Simulation summary

Formula  Space group  Case  Method  Remark  Result
cubic Au4Mg3In5  P-43m  -  HISS  -  calculated band gap 0.00 eV
trigonal Pb2SnSe2Te  P-3m1  (10-10)-plane biaxial strain: +4.5%, cell clamped out of plane  DFT-r2SCAN  without LO-TO splitting  highest-frequency Γ mode without LO–TO splitting 128 cm⁻¹
BaCa5Sr2Ta4O18  P-6  -  DFT-r2SCAN  -  me* 1.76 mₑ
B3NP2  Imm2  +3% uniaxial strain along [010], other dimensions held  DFT-HSE06  -  calculated band gap 1.47 eV
Ti3Mo3Au2  R32  -  DFT-PBEsol  -  lowest Γ-point phonon frequency excluding acoustic modes (imaginary reported as negative) 79.20 cm⁻¹
trigonal LiRhS2  P-3m1  shear strain of +3% between the [0001] and [1-100] directions  DFT-HSE06  -  calculated Eg^dir 2.134 eV
triclinic BaAg2SnS3Se  P1  -  SOGGA  -  volume 24.5 Å^3/atom
orthorhombic WP  -  (001)-plane biaxial strain: +4.5%, cell clamped out of plane  PET-OMAD-S (machine-learned potential)  -  lowest Γ-point phonon frequency excluding acoustic modes (imaginary reported as negative) 106.5 cm⁻¹
rhombohedral Hf2AsP  R3m  -  DFT-HSE06  -  calculated band gap 0.00 eV
monoclinic YHSSe  P21/m  -  DFT-PBEsol  -  mean clamped-ion dielectric constant 6.757; direction-averaged n(0) 2.599
rhombohedral BeZnTe2  R3m  under biaxial strain of +3% in the (0001) plane  DFT (LDA)  -  calculated band gap 1.73 eV
cubic Ba2LaAuO6  Fm-3m  -  DFT-PBEsol  -  enthalpy of formation -2.14 eV atom⁻¹
tetragonal Cs2MoOBr5  I4mm  under biaxial strain of +1.5% in the (001) plane  DFT-HSE06  -  volume 36.8 Å^3/atom
orthorhombic BaYCuS3  Cmcm  shear strain of +3.38% between the [001] and [010] directions  HISS  -  calculated Eg^dir 2.808 eV; elastic strain energy 0.943 meV per atom; shearing stress 0.408 GPa
rhombohedral Sc6WO12  R-3  -  SevenNet-0 (machine-learned potential)  without LO-TO splitting  highest-frequency Γ mode without LO–TO splitting 780 cm⁻¹
CdZn3SeTe3  Amm2  -  DFT-HSE06  -  enthalpy of formation -0.65 eV atom⁻¹
trigonal Fe2Co  P-3m1  (0001)-plane biaxial strain: +3%, cell clamped out of plane  r2SCAN+rVV10  -  near-Fermi-level density of states (DOS, window half-width ≈ 0.2 eV) 0.382 states/eV per atom; DOS spin polarization near EF -32.09 %; maximum spin magnetic moment on a single atom 3.009 μ_B
rhombohedral Bi6WO12  R-3  shear strain of +3% between the [1-100] and [11-20] directions  DFT-PBEsol  without LO-TO splitting  highest-frequency Γ mode without LO–TO splitting 784 cm⁻¹
triclinic RbSeO4  P-1  -  DFT-HSE06  without LO-TO splitting  highest-frequency Γ mode without LO–TO splitting 986 cm⁻¹
cubic Ba2PSbO6  Fm-3m  -  DFT-PBEsol  -  calculated band gap 1.88 eV
trigonal CaScAg2Pb2  P-3m1  -  DFT-r2SCAN  -  ρ 8.092 g/cm^3; mean nearest-neighbour (NN) spacing 2.939 Å; unit cell dimension a 4.771 Å; c-axis lattice parameter 7.445 Å; mean bond length between the Ag site and its 7 nearest neighbours 2.939 Å
rhombohedral MgHfSe3  R-3  -  DFT-PBEsol  -  Debye temperature (elastic) 250.7 K
SrAg2Se2  I4/mmm  -  MS2  -  volume 23.0 Å^3/atom
LiYRhSb  F-43m  -  mBEEF  -  volume 17.8 Å^3/atom
monoclinic KAgZn3SO3  Cm  -  DFT-r2SCAN  -  enthalpy of formation -1.16 eV atom⁻¹
Ba2Sc2Ag2SeS5  Cm  -  MACE-MPA-0 (machine-learned potential)  -  polycrystalline shear modulus in the Voigt-Reuss-Hill approximation 25.55 GPa; Young's modulus E in the Hill approximation 66.15 GPa; VRH Poisson's ratio 0.294; vL (polycrystal) 4.312 km s⁻¹; isotropic aggregate VS 2.328 km s⁻¹; Debye temperature (elastic) 268.0 K
BaAs2Bi  C2/m  -  LMBJ  -  me* 0.33 mₑ
K2Cu2SeTe  P-6m2  -  PET-MAD-S 1.6 (machine-learned potential)  -  bulk elastic modulus 35 GPa
tetragonal CaIrGe3  I4mm  -  PET-OMat-S (machine-learned potential)  -  polycrystalline shear modulus in the Voigt-Reuss-Hill approximation 22.16 GPa; Young's modulus E in the Hill approximation 61.28 GPa; second-order elastic constant C11 105.2 GPa; second-order elastic constant C12 72.23 GPa; second-order elastic constant C13 77.05 GPa; second-order elastic constant C33 125.4 GPa
monoclinic Ag2HgGeSe3Te  Cm  under 3 GPa  DFT (LDA)  -  volume 24.2 Å^3/atom
tetragonal MgB2GeN4  I-42m  -  DFT-HSE06  -  calculated Eg^dir 4.506 eV
rhombohedral Al5P3NSb  R3m  -  PET-OMat-S (machine-learned potential)  -  second-order elastic constant C44 34.03 GPa; VRH Poisson's ratio 0.328; Vickers hardness (empirical model) 4.449 GPa; vL (polycrystal) 6.203 km s⁻¹; isotropic aggregate VS 3.136 km s⁻¹; Debye temperature (elastic) 384.6 K